Calculated properties

Compound, Functional, Remark, Hole barrier from the first layer into the second [eV]
"junction between Al₀.₅Ga₀.₅N and AlN, (0001) orientation, at the in-plane lattice constant of AlN", HSE06 + spin-orbit coupling, this method failed a lab check: barrier for holes, 0.451
"junction between β-AlIn₀.₂₅Ga₀.₇₅O₃ and β-AlGaO₃, (2̄01) orientation, at the in-plane lattice constant of β-AlGaO₃", a dielectric-dependent hybrid + spin-orbit coupling, this method failed a lab check: barrier for holes, 0.223